## K2SiO3 in Cmcm
r2SCAN+rVV10 results
static dielectric constant: 5.6

## Ta₂O₃F₄ in P4/m
HSE06 results
static dielectric constant: 11.1